When trigonal In3NSb2 (No. 156) is calculated with LAK, the density of states within about 0.2 eV of the Fermi level is 0.196 states/eV per atom. When 1T-titanium diselenide (No. 164) (at 2 GPa) is calculated with r²SCAN, the density of states within about 0.2 eV of the Fermi level is 0.207 states/eV per atom, the mean Fermi velocity is 3.485 10⁵ m/s and the enthalpy relative to the P42/nmc structure is -392.1 meV/atom.